Simulation summary

harmonic transition-state theory on RPBE//rev-vdW-DF2 predicts that the reaction Ru(EtCp)(dmpd)* → Ru(EtCp)* + dmpd* on Ru(10-15) precovered with 11.8 H per nm² (1.69 nm² cell, dmpd: 2,4-dimethylpentadienyl) (remark: may be too fast, as any rise to the separated fragments isn't counted) has a log10 of the reaction probability per collision from the gas (300 °C, if the layer doesn't block it) of -11.0.
r2SCAN+rVV10 gives bis(cyclopentadienyl)ruthenium adsorbed on bare W(110) (1.13 nm² cell) (remark: crowded by its periodic images; the adsorbed molecule has a nearly broken bond) a change in the cell's dipole moment on adsorption (positive if its positive end points outward) of 0.95 e Å, a change in work function on adsorption of -1.53 eV, a zero-point correction to the adsorption energy of -0.31 eV and a harmonic entropy of adsorption (250 °C, 1 bar) of -193 J/(mol K).
transition-state theory on r2SCAN+rVV10 (no better than guessing on published processes) gives the initial uptake of tris(dimethylamino)silane after the inhibitor aniline (100 Pa; a full layer wherever it stays) on clean W(110) surface versus an a-SiO$_2$ surface with 4.1 OH groups per nm² (at 10 Pa precursor) (remark: this method missed its lab check on sticking probabilities; first steps on ideal surfaces, not a film's selectivity; one patch of a glass that a learned potential made; the slab has a lower form; this approach missed its lab check on selectivity; uptake on W(110) is rough) a log10 of the uptake rate on W(110) over that on SiO2 (150 °C) of -1.8, a log10 of the uptake rate on W(110) over that on SiO2 (250 °C) of -1.6 and a log10 of the uptake rate on W(110) over that on SiO2 (350 °C) of -1.4.
r2SCAN-D4//ωB97X-D3(BJ) predicts that gaseous c-Si5H10 (name: cyclopentasilane) (remark: this method's mean absolute error is over its lab check's limit) has a vertical ionization energy of 9.09 eV and an adiabatic electron affinity of 0.52 eV.
rev-vdW-DF2 gives CF$_4$/Rh(211) a zero-point energy change on adsorption of 0.02 eV, a net Bader charge on the adsorbate of -0.05 e, a work function change on adsorption (one adsorbate per 1.07 nm²) of -0.07 eV and a highest harmonic wavenumber of the adsorbate of 1186 cm-1.
r2SCAN on HSE06 geometries predicts that an interstitial hydrogen atom in baddeleyite-type hafnium dioxide (charge 0, spin 1/2, about C1 symmetry, nucleus: O with 3 Hf at 2.05 to 2.14 Å and 1 H at 2.18 Å, 2.18 Å from the atom with the most spin) (remark: this charge is never the stable one) has a quadrupole coupling eQVzz/h of ¹⁷O of -0.58 MHz and a net spin on the atom (in its Voronoi cell) of 0.026 electrons.
ωB97M-V//ωB97X-D3(BJ) predicts that gaseous Zn(SiMe3)2 (name: bis(trimethylsilyl)zinc) has a Si 3p share of the orbital emptied by vertical ionization of 59 %, a Si 3s share of the orbital emptied by vertical ionization of 11 %, a H 1s share of the orbital emptied by vertical ionization of 10 %, a C 2p share of the orbital emptied by vertical ionization of 10 %, a share of the orbital emptied by vertical ionization that lies outside the free atoms' occupied shells of 9 % and a root-mean-square radius of the orbital emptied by vertical ionization of 2.6 Å.
RPBE ΔSCF on r2SCAN+rVV10 geometries predicts that a C atom (bonded to 2 H, C and P) of gaseous butylphosphonic acid (BuPO3H2) (one molecule in free space) has a core-level C 1s binding energy (from the vacuum level, calibrated to one measured line) of 290.78 eV and a core-level C 1s binding-energy shift (relative to C bonded to 4 H in gaseous CH4) of -0.06 eV.
r2SCAN+rVV10 gives one NH3 molecule in amorphous sp²-bonded BN (at one cell's bottleneck, in a ring of 9 B and 9 N atoms, centred 2.48 Å from the nearest atom of the undisturbed glass, closest contact H to N 1.96 Å, at the transition state) (remark: the glass is a bond-switching model; for the intact gas, which may also react with the glass; the barrier is only a lower bound for its path; one of the path's saddles is unconfirmed, so the barrier may be too low; a lower path may be missing) a Bader charge of the molecule of 0.00 e, a longest bond length in the molecule of 1.019 Å, a largest displacement of an atom of the glass of 0.29 Å and a strain energy of the glass of 0.33 eV.
scalar-relativistic PBE0 gives an isolated system of one neutral fluorine atom and one neutral magnesium atom (pair energy minus the sum of the isolated-atom energies, lowest state found) (remark: not checked against measurements; the basis may hold a barely bound electron too tightly) an interaction energy (0.125 Å apart) of 5765.5 eV.
HSE06-D3(BJ) on r2SCAN+rVV10 geometries predicts that one Ne atom on free-standing pristine monolayer 1T-HfS2 (physically adsorbed) has a calculated gap between the filled and empty levels at Γ (in a periodic sheet of 48 atoms) of 2.14 eV.
r²SCAN gives Y$_3$AlC$_3$ (space group Pmma) (relaxed using the r2SCAN functional, b the shortest axis and c the longest) (remark: without dispersion, so weakly bound layers or chains may lie too far apart) a ballistic conductance per area (across the (001) plane) of 0.193 ×10¹⁵ S/m², a ballistic conductance per area (across the (100) plane) of 0.313 ×10¹⁵ S/m², a ballistic conductance per area (across the (010) plane) of 0.325 ×10¹⁵ S/m², a ballistic conductance per area (across the (110) plane) of 0.361 ×10¹⁵ S/m², a ballistic conductance per area (across the (101) plane) of 0.295 ×10¹⁵ S/m² and a ballistic conductance per area (across the (011) plane) of 0.315 ×10¹⁵ S/m².
RPBE//rev-vdW-DF2 gives the reaction CH3CH2CH3* → CH3CH2CH2* + H* on Ir(211) (remark: not checked against measurements) a reaction energy (each species adsorbed separately) of -0.55 eV.
r²SCAN predicts that H-decorated In vacancy near the interface of amorphous HfO$_2$ on amorphous In$_3$GaZn$_2$O$_8$ (3.2 Å into the a-In$_3$GaZn$_2$O$_8$ from interface 1) (remark: one site in one model; shallow levels aren't counted) has a stable charge with the Fermi level at the VBM of amorphous In3GaZn2O8 of 0.00 e and a stable charge with the Fermi level at the CBM of amorphous In3GaZn2O8 of -2 e.
r2SCAN+rVV10 predicts that La-doped polar orthorhombic Hf$_{0.5}$Zr$_{0.5}$O$_2$ (Pca2₁) with La on 6.25% of cation sites and charge-compensating vacancies on 1.56% of O sites ((111)-oriented film at +2% biaxial strain, single Hf$_{15}$Zr$_{15}$La$_2$O$_{63}$ special quasirandom structure) has an effective coordination number of O of 3.3 and a mean bond length of O of 2.151 Å.
optB88-vdW//rev-vdW-DF2 gives HCOOH* → HCO* + OH* on Mo(110) precovered with 5.3 Cl atoms/nm² (slab cell with a surface area of 1.12 nm²) (remark: not checked against measurements; the layer rearranges into a higher form than its reference, and a lower one may exist) a reaction energy (each species adsorbed separately) of -1.39 eV.
harmonic transition-state theory on RPBE//rev-vdW-DF2 predicts that the surface reaction CCHCHCHC_ads → CCHCHCC_ads + H_ads on IrAl(110), Al/Ir termination has a log10 of the forward rate constant in s⁻¹ (200 °C) of -8.3, a log10 of the forward rate constant in s⁻¹ (300 °C) of -4.5, a log10 of the forward rate constant in s⁻¹ (400 °C) of -1.9 and a log10 of the backward rate constant in s⁻¹ (300 °C, per site at unit coverages) of 1.2.
r²SCAN predicts that a Ga atom (bonded to 4 O; 3.07 Å from the defect) at interstitial H (charge -1; as H on metal; nearest metals Ga at 1.7 Å, Ga at 2.0 Å, Ga at 2.5 Å, Zn at 2.9 Å and Ga at 3.1 Å) in amorphous gallium zinc oxide with an atomic Ga:Zn ratio of 5:1 (remark: such values missed their lab check; a learned potential made the glass; usually not the lowest form at this charge) has a quadrupole coupling C_Q of ⁷¹Ga of 26.9 MHz and a field-gradient asymmetry η of 0.50.
B2GP-PLYP-D3(BJ)//ωB97X-D3(BJ) predicts that the gas-phase ion-pair formation e⁻ + GaCl2(NMe3) → GaCl2⁻ + NMe3⁺ + e⁻ (remark: not checked against measurements) has a thermochemical threshold energy at 0 K of 5.97 eV.
RPBE//rev-vdW-DF2 predicts that SiH$_3$(ads) → SiH$_2$(ads) + H(ads) on NiSi(010) (Ni/Si termination, b < a < c) (remark: not checked against measurements; a pose with a barely broken bond is lower) has a reaction energy (each species adsorbed separately) of -0.66 eV.
rev-vdW-DF2//r2SCAN+rVV10 predicts that initially bare Ge(100), with buckled dimers (p(2×2)), after adsorbing 1.6 Cl per nm² (1.28 nm² cell) (remark: r2SCAN+rVV10 missed its lab check on level shifts) has a shift of the vacuum level from the unmodified surface (against the potential deep in the slab) of 0.53 eV.
CCSD(T)//ωB97X-D3(BJ) gives the process H$_2$S$_2$(g) + e⁻ → HSS(g) + H⁺(g) + 2e⁻ (parent molecule: disulfane) (remark: not checked against measurements) a thermochemical threshold energy at 0 K of 16.70 eV.
ωB97M-V//ωB97X-D3(BJ) gives gaseous MoCl(CO)2 (name: dicarbonylchloromolybdenum) (remark: a ground state's spin is unsure) a change in the cation's energy on relaxing from the neutral's geometry of -0.65 eV and a change in the anion's energy on relaxing from the neutral's geometry of -0.35 eV.
ωB97M-V//PBE0-D3(BJ) predicts that the gas-phase reaction Li(Me-amd) + H2O → Li(OH) + HMe-amd (Me-amd: N,N'-dimethylacetamidinato) (remark: not checked against measurements) has a reaction enthalpy at 298 K of 33.7 kJ/mol, a Gibbs energy of reaction at 298 K and 1 bar of 31 kJ/mol, a Gibbs energy of reaction at 500 K and 1 bar of 29 kJ/mol and a Gibbs energy of reaction at 700 K and 1 bar of 26 kJ/mol.
HSE06 on r2SCAN geometries predicts that an O atom (bonded to 1 Ga and 3 Zn; 2.63 Å from the defect) at interstitial H (charge -1; as H on metal; nearest metals Ga at 1.6 Å, Zn at 2.1 Å, In at 2.7 Å, Zn at 3.2 Å and Ga at 3.3 Å) in amorphous indium gallium zinc oxide with an atomic ratio of In:Ga:Zn = 1:3:6 (remark: such values missed their lab check; a learned potential made the glass; usually not the lowest form at this charge; includes a lasting rearrangement of the glass; the sign means little, as η is near 1) has a quadrupole coupling C_Q of ¹⁷O of 2.59 MHz.
PBE0-D3(BJ) predicts that the gas-phase reaction SeEt2 → SeEt + Et has a Se-C distance to the leaving ligand in the reactant of 1.952 Å, a total Wiberg-Mayer bond order to the leaving ligand of 0.99, a relaxed force constant of the bond that breaks of 246 N/m, a Bader charge on the leaving ligand in the reactant of -0.07 e and an electronic dissociation energy to unrelaxed fragments of 306 kJ/mol.
HSE06 (relaxed in HSE06) + transition-state theory with r2SCAN prefactors predicts that an O vacancy in amorphous In-Zn oxide (In:Zn = 1:5) (150-atom sample no. 2) (remark: a learned potential made the glass; not checked against measurements; a lower path may be missing) has an activation energy of the defect's diffusivity (charge +2, 100 to 400 °C) of 1.77 eV and a log10 of the diffusivity's Arrhenius prefactor in cm²/s (charge +2, 100 to 400 °C) of -0.3.
rev-vdW-DF2//r2SCAN+rVV10 gives the reaction Hf(C2H5)* + 3 F* → Hf vacancy + HfF3(C2H5)(g) at a top Hf atom (originally bonded to 6 F) on amorphous HfF$_4$ (1.39 nm² slab cell) (remark: not checked against measurements; one site of one small amorphous model) a desorption energy of the etch product of 2.24 eV.
ωB97M-V//ωB97X-D3(BJ) predicts that gaseous SnBrI (name: bromoiodotin) has a I 5p share of the orbital emptied by vertical ionization of 44 %, a Br 4p share of the orbital emptied by vertical ionization of 19 %, a Sn 5s share of the orbital emptied by vertical ionization of 18 %, a Sn 5p share of the orbital emptied by vertical ionization of 16 % and a root-mean-square radius of the orbital emptied by vertical ionization of 2.4 Å.
B3LYP-D4/C-PCM with no outer waters predicts that aqueous [Au(C3H3O4)(OH)(H2O)2]⁺ (square planar, singlet, ligand bound by 1 carboxyl O, protonated at carboxyl O; ligand, in any protonation state: malonate) has a bond length from Au to the ligand's carboxyl O of 1.974 Å, a bond length from Au to hydroxide of 1.947 Å, a shortest bond length from Au to water of 2.062 Å and a longest bond length from Au to water of 2.077 Å.
B2GP-PLYP-D3(BJ)//ωB97X-D3(BJ) predicts that dissociative ionization of gas-phase IrHCl by electron impact to give IrCl⁺ + H + 2e⁻ (remark: not checked against measurements) has a thermochemical threshold energy at 0 K of 11.91 eV.
r2SCAN+rVV10 gives the band of the Si-H stretch of SiH bonded to Si (one mode per cell) at the reacting site after the step SiH2Cl* → SiH* + HCl(g) (at two bonded surface atoms (Si-SiH2Cl and Si-H)) on otherwise H-covered Si(110) (1.3 nm² cell) (remark: the product may have lower forms) a harmonic wavenumber of 2021 cm-1, an anharmonic wavenumber (Morse estimate) of 1942 cm-1 and a harmonic wavenumber with D in place of H of 1453 cm-1.